Simulation summary

## monoclinic ScAl₃N₄ [#8]
r²SCAN results
Frohlich binding (hole): 273 meV
Frohlich binding (electron): 71 meV

## Cd2Si2As3P [C2]
r²SCAN results
elastic constant (C11): 117 GPa
elastic constant (C12): 56.2 GPa
elastic constant (C13): 38.4 GPa
elastic constant (C22): 111 GPa
elastic constant (C23): 53.3 GPa
elastic constant (C33): 125 GPa

## AgGe2As3 [Cc], electrons
r²SCAN + SOC results
remark: The undoped crystal's own electrons and holes change the coefficient by 10 μV/K or more up to 10²⁰ per cm³ at 300 K, up to 10²⁰ at 600 K and up to 10²⁰ at 900 K, and the second set's often at heavier doping and lower temperature too. Those values, of which some even have their sign reversed, hang on the overlap, and on giving electrons and holes the same relaxation time. r2SCAN can close a real gap. HSE06 gives these bands no gap
Seebeck coefficient at 600 K (doping 1e+18 per cm³): 8 μV/K
Seebeck coefficient at 600 K (doping 1e+19 per cm³): 6 μV/K
Seebeck coefficient at 600 K (doping 1e+20 per cm³): -18 μV/K
Seebeck coefficient at 600 K (doping 1e+21 per cm³): -50 μV/K

## trigonal TlAlMo₂O₈ [#164]
r²SCAN results
energy above hull: 0.0 meV/atom
cohesive energy: 5.56 eV/atom
density: 4.63 g/cm³
formation energy with spin-orbit coupling: -2.234 eV/atom